Calculated properties

At the HSE06 level, Ti3O (Cmcm) shows a lowest optical phonon at the zone centre (negative if imaginary) of 100.2 cm⁻¹.
According to HSE06, LiLa2NbO6 (P21/c) has a lowest optical phonon at the zone centre (negative if imaginary) of 66.53 cm⁻¹.